Formula; Space group; Functional; Remark; Result
MgNbRuIn; F-43m; HSE06; -; "theoretical smallest direct gap 1.49 eV; theoretical fundamental gap including spin–orbit effects 1.03 eV"
orthorhombic AuF₂; Immm; HSE06; -; "theoretical smallest direct gap 2.82 eV; theoretical fundamental gap including spin–orbit effects 2.56 eV"
Tl3Bi2SbTe6; C2/m; HSE06; -; "theoretical smallest direct gap 0.51 eV; theoretical fundamental gap including spin–orbit effects 0.14 eV; theoretical SOC-corrected minimum direct gap 0.24 eV"
Sr2LaWO6; C2/m; HSE06; -; theoretical smallest direct gap 1.44 eV
orthorhombic Na₂Li₂B₂O₅; Cmcm; HSE06; -; "theoretical smallest direct gap 6.26 eV; theoretical fundamental gap including spin–orbit effects 6.26 eV"
monoclinic Na₃MnV₂Se₆; C2/m; HSE06; -; theoretical smallest direct gap 0.59 eV
monoclinic BaLaAs₂Se₆; P2₁/c; r2SCAN+rVV10; -; theoretical smallest direct gap 1.63 eV
NaGd2F7; R-3m; r2SCAN; -; theoretical smallest direct gap 5.99 eV
Na2Al(CO3)(PO4); P21/m; HSE06; -; "theoretical smallest direct gap 7.13 eV; theoretical fundamental gap including spin–orbit effects 7.11 eV"
Na2CdHfO4; P2/m; HSE06; -; "theoretical smallest direct gap 4.30 eV; theoretical fundamental gap including spin–orbit effects 3.85 eV; theoretical SOC-corrected minimum direct gap 4.29 eV"
monoclinic Rb₄AmF₁₀; C2/m; HSE06; -; theoretical smallest direct gap 2.53 eV
monoclinic K₄P₄O₈N₄H₄·4H₂O; P2₁/c; HSE06; -; "theoretical smallest direct gap 6.05 eV; theoretical fundamental gap including spin–orbit effects 6.00 eV"
monoclinic C₁₀H₁₇Br₂N₃; P2₁; HSE06; -; "theoretical smallest direct gap 4.08 eV; theoretical fundamental gap including spin–orbit effects 3.96 eV"
Y2BiFeO7; Imma; HSE06; -; "theoretical smallest direct gap 2.35 eV; theoretical fundamental gap including spin–orbit effects 1.96 eV"
orthorhombic FeTe₂O₅; Pna2₁; HSE06; -; "theoretical smallest direct gap 2.28 eV; theoretical fundamental gap including spin–orbit effects 2.23 eV"
NiF3; P2/m; HSE06; -; theoretical smallest direct gap 5.05 eV
orthorhombic Rb₅RuO₄F₂; Amm2; r2SCAN; -; theoretical smallest direct gap 0.44 eV
RbK4Cl5; C2/m; HSE06; -; "theoretical smallest direct gap 6.53 eV; theoretical fundamental gap including spin–orbit effects 6.49 eV"
C13H15CuN3O5; Pc; r2SCAN+rVV10; -; theoretical smallest direct gap 1.86 eV
orthorhombic Rb₂LiBrF₆; Pmmn; r2SCAN; -; theoretical smallest direct gap 3.64 eV
monoclinic SrBrCl; P2₁/m; HSE06; -; "theoretical smallest direct gap 6.27 eV; theoretical fundamental gap including spin–orbit effects 6.12 eV; theoretical SOC-corrected minimum direct gap 6.12 eV"
monoclinic Ac₂NSBr; C2/m; HSE06; -; "theoretical smallest direct gap 2.81 eV; theoretical fundamental gap including spin–orbit effects 2.07 eV; theoretical SOC-corrected minimum direct gap 2.79 eV"
Ca2ZnSb2; Pnma; HSE06; -; "theoretical smallest direct gap 0.56 eV; theoretical fundamental gap including spin–orbit effects 0.42 eV; theoretical SOC-corrected minimum direct gap 0.42 eV"
trigonal LiPbNpBr₆; P3̄1c; HSE06; -; theoretical smallest direct gap 3.40 eV
tetragonal Sm₁₀S₁₉; P4₂/n; HSE06; 4f levels left out; theoretical smallest direct gap 1.18 eV
orthorhombic Ba₂SiTe₅; Pnma; HSE06; -; "theoretical smallest direct gap 0.89 eV; theoretical fundamental gap including spin–orbit effects 0.62 eV; theoretical SOC-corrected minimum direct gap 0.85 eV"
triclinic C₁₈H₁₄N₄; P1̄; HSE06; -; "theoretical smallest direct gap 3.78 eV; theoretical fundamental gap including spin–orbit effects 3.73 eV"
orthorhombic BaGeN₂; Cmce; HSE06; -; "theoretical smallest direct gap 3.41 eV; theoretical fundamental gap including spin–orbit effects 3.41 eV"
monoclinic NaHBrCl; Cm; HSE06; -; "theoretical smallest direct gap 5.82 eV; theoretical fundamental gap including spin–orbit effects 5.71 eV; theoretical SOC-corrected minimum direct gap 5.71 eV"
triclinic C₁₅H₁₈N₂; P1̄; HSE06; -; "theoretical smallest direct gap 4.02 eV; theoretical fundamental gap including spin–orbit effects 3.97 eV"
triclinic C₂₄H₁₂B₂N₄S₄; P1̄; HSE06; -; "theoretical smallest direct gap 1.22 eV; theoretical fundamental gap including spin–orbit effects 1.21 eV"
CsGaBP2O8(OH); P21/c; r2SCAN; -; theoretical smallest direct gap 5.72 eV